ScHfN2 in P4/mmm, (110) surface, 9.0 Å film by r2SCAN+D3(BJ)+SOC (remark: doubtful: it includes the strain energy of another functional's geometry) → E_surf 1.93 J/m²
tetragonal BaTiO3 in P4mm, Sr substituting for Ba, 1 in 8 by HSE06 → substitution energy E_sub -0.16 eV
Nb2PtNi in P4/mmm, Al_Ni defect, 1 out of 8 by optPBE-vdW → DOS within ~0.4 eV of EF 0.733 states/eV per atom
PtGaSi in F-43m, Si_Ga^× defect, 48-atom supercell by r2SCAN+SOC (remark: doubtful) → DOS within ~0.4 eV of EF 0.327 states/eV per atom
SiN2 in Pa-3, Ru substituting for Si, 1 in 16 by DD-PBE0 → computed maximum gap around the Fermi energy 3.321 eV, total magnetic moment per cell 2 μ_B, maximum local spin moment 1.533 μ_B
Pt3Ge2Si2 in C2/m, (001) facet, 14.9 Å thin film by r2SCAN+SOC → E_vac − EF 4.72 eV
Ba2AuSi in R3m by r2SCAN → unit-cell edge length a 4.531 angstrom, c lattice constant 26.72 angstrom
EuZn2Sn2 in P4/nmm, (100) facet, 4.5 Å thin film by r2SCAN → E_surf 0.67 J/m²